formula  system  functional  remark  quadrupole coupling C_Q of ¹⁷O [MHz]
amorphous form of InGaZnO$_{4}$  O atom (bonded to 3 In and 1 Ga; 2.98 Å from the defect) at an O vacancy holding one H (charge +1; as H on metal; the missing O was bonded to 1 In, 1 Ga and 1 Zn; nearest metals In at 1.9 Å, Ga at 2.3 Å, Zn at 2.4 Å, In at 2.8 Å and In at 3.4 Å)  LAK on r2SCAN geometries  such values missed their lab check; a learned potential made the glass; the sign means little, as η is near 1  3.44